{"compound": "4H-SiC", "space_group": "P63mc", "system": "Be on Si's site next to P on Si's site, 4H polytype, charge 0, spin 1/2, on the hexagonal site of Si and the quasi-cubic site of Si, about C1 symmetry, nucleus: Si with 4 C at 1.86 to 1.90 Å, 1.86 Å from the atom with the most spin, the 3rd highest in isotropic coupling's size of 3 such", "method": "DD-PBE0 on HSE06 geometries", "net spin on the atom (in its Voronoi cell) [electrons]": 0.004}
{"compound": "monoclinic hafnium dioxide", "space_group": "P21/c", "system": "F-Y pair (F_O–Y_Hf), charge -1, spin 1/2, on the O site with 3 Hf at a mean 2.08 Å, about C1 symmetry, nucleus: Hf with 6 O at 2.07 to 2.27 Å and 1 F at 2.16 Å, with the most spin", "method": "HSE", "net spin on the atom (in its Voronoi cell) [electrons]": 0.285, "net s spin on the atom (in its PAW sphere) [electrons]": 0.002, "net p spin on the atom (in its PAW sphere) [electrons]": 0.003, "net d spin on the atom (in its PAW sphere) [electrons]": 0.249}
{"compound": "β-silicon nitride", "system": "Mg-P pair (Mg_Si–P_Si), charge +1, spin 1, about C1 symmetry, nucleus: Si with 4 N at 1.71 to 1.74 Å, 4.57 Å from the atom with the most spin", "method": "DD-PBE0 on HSE06 geometries", "net spin on the atom (in its Voronoi cell) [electrons]": -0.002}